Simulation summary

* CaPt2Al2 (I4/mmm), (103) surface: DFT-r2SCAN surface energy 1.18 J m⁻²
* MgPt3 (R-3m, #166), (10-11) surface plane: DFT-r2SCAN (remark: perhaps lowered by a distortion) surface energy 1.33 J m⁻²
* Na2LiSb (F-43m, #216), (331) surface plane: r2SCAN+rVV10 surface energy 0.53 J m⁻²
* ZrTiC (F-43m, #216), (211) surface plane: DFT-r2SCAN surface energy 2.35 J m⁻²
* ordered Mg0.5Cd0.5Se (P-4m2, #115), (113) surface plane: r2SCAN+rVV10 surface energy 0.69 J m⁻²
* Nb10O23 (C2/m), (101) surface: DFT-r2SCAN surface energy 0.89 J m⁻²
* K3SbO (P1, #1), (011) surface plane: DFT-r2SCAN surface energy 0.25 J m⁻²
* Gd3Si2O6Cl5 (C2/m), (001) surface: DFT-r2SCAN surface energy 0.27 J m⁻²
* NaMoO3 (Im-3, #204), (111) surface plane: DFT-r2SCAN surface energy 1.21 J m⁻²
* ordered TiGe0.25Si0.75 (P21/m, #11), (011) surface plane: DFT-r2SCAN surface energy 1.88 J m⁻²
* La2Ru (Pnma, #62), (110) surface plane: DFT-r2SCAN surface energy 0.80 J m⁻²
* La3Al5SiO14 (P3, #143), (11-21) surface plane: DFT-r2SCAN surface energy 1.22 J m⁻²
* Zr3Sb (I-4, #82), (101) surface plane: DFT-r2SCAN surface energy 1.60 J m⁻²
* Ru4SnGe2Si (P1), (-111) surface: DFT-r2SCAN surface energy 1.82 J m⁻²
* sodium tetrathiotantalate (P-421c, #114), (100) surface plane: DFT-r2SCAN surface energy 0.26 J m⁻²
* Tl3PmCl6 (P21/c, #14), (010) surface plane: r2SCAN+rVV10 surface energy 0.23 J m⁻²
* lithium thioindate (R-3m, #166), (10-14) surface plane: r2SCAN+rVV10 surface energy 0.51 J m⁻²
* Hf3Nb4N8 (P63/mmc), (11-23) surface: DFT-r2SCAN surface energy 2.56 J m⁻²
* Sr5CuO3(O2)3 (P2/c, #13), (11-2) surface plane: r2SCAN+U+rVV10 surface energy 0.90 J m⁻²
* Bi12AuTa3O28 (P1, #1), (110) surface plane: DFT-r2SCAN (remark: may be polar) surface energy 0.59 J m⁻²
* beta-lithium metatitanate (C2/c, #15), (13-3) surface plane: DFT-r2SCAN surface energy 0.86 J m⁻²
* TaRh2Pt (P4/mmm), (110) surface: DFT-r2SCAN surface energy 2.79 J m⁻²
* Ni4Ga2AlSi4P (P-42m, #111), (221) surface plane, NSP calculation: DFT-r2SCAN surface energy 1.34 J m⁻²
* MgPt2Sn3 (P42/mcm, #132), (212) surface plane: DFT-r2SCAN surface energy 0.83 J m⁻²
* Cu5GaSi2Se8 (P1, #1), (1-10) surface plane: DFT-r2SCAN surface energy 0.31 J m⁻²
* RbYO2 (R-3m), (10-11) surface: r2SCAN+rVV10 surface energy 0.98 J m⁻²
* LaNiSb (P63/mmc, #194), (10-11) surface plane, NSP calculation: DFT-r2SCAN surface energy 1.05 J m⁻²
* cadmium pyroniobate (Ima2, #46), (001) surface plane: DFT-r2SCAN (remark: may be polar) surface energy 1.30 J m⁻²
* Zn4PS2Br (I-4, #82), (101) surface plane: DFT-r2SCAN surface energy 0.59 J m⁻²
* silicon diselenide (I-42d, #122), (112) surface plane: DFT-r2SCAN surface energy 0.58 J m⁻²
* Zr24GeO47 (P1), (10-1) surface: DFT-r2SCAN surface energy 1.29 J m⁻²
* SnGe7 (P-43m), (111) surface: DFT-r2SCAN surface energy 1.12 J m⁻²